compound & symmetry & system & method & remark & result \\
\hline
Al2Te3 & P-3m1 & +2.4% uniaxial strain along [11-20], other dimensions held & PBE+D3(BJ) & - & density of electronic states g(E) within roughly 0.2 eV on either side of the Fermi level 0.329 states/eV per atom; energy relative to the unstrained structure 3.926 meV atom⁻¹; uniaxial stress σ (positive in tension) 1.998 GPa \\
Au2Bi & P63/mmc & at 0.5 GPa & PBEsol & - & density of electronic states g(E) within roughly 0.2 eV on either side of the Fermi level 0.360 states/eV per atom \\
Ca$_{2}$SnPI$_{3}$ & P4/mmm & - & PBEsol+D3(BJ) & doubtful: the k-mesh, or the interpolation on it, may be too coarse & density of electronic states g(E) within roughly 0.2 eV on either side of the Fermi level 0.061 states/eV per atom \\
calcium hafnium tin carbide Ca$_{3}$Hf$_{3}$Sn$_{2}$C$_{2}$ & P$\bar{4}$m2 & - & r2SCAN & - & density of electronic states g(E) within roughly 0.2 eV on either side of the Fermi level 0.504 states/eV per atom \\
calcium palladium germanide Ca$_{2}$Pd$_{2}$Ge & Fdd2 & +0.5% isotropic strain within the (100) plane & PBEsol & - & density of electronic states g(E) within roughly 0.2 eV on either side of the Fermi level 0.335 states/eV per atom; energy relative to the unstrained structure 0.251 meV atom⁻¹; ⟨σ$_{∥}$⟩ (tension positive) 0.442 GPa \\
BaCaGa2Bi2 & P2/m & +2.4% uniaxial strain along [100], other dimensions held & PBE & - & density of electronic states g(E) within roughly 0.2 eV on either side of the Fermi level 0.358 states/eV per atom \\
ordered Ta$_{0.5}$Nb$_{0.5}$N & Pmm2 & - & PBEsol & - & density of electronic states g(E) within roughly 0.2 eV on either side of the Fermi level 0.062 states/eV per atom \\
Cu-Ag-Sn compound Cu$_{3}$Ag$_{3}$Sn$_{2}$ & P4mm & - & r2SCAN & - & density of electronic states g(E) within roughly 0.2 eV on either side of the Fermi level 0.275 states/eV per atom \\